{"formula": "orthorhombic IrNi2Ta", "sg": "Cmcm, no. 63", "xc": "r²SCAN", "cell volume per atom [Å³/atom]": 13}
{"formula": "monoclinic Cs3DyS6Y2", "sg": "C2/m, no. 12", "xc": "r2SCAN+rVV10", "cell volume per atom [Å³/atom]": 29}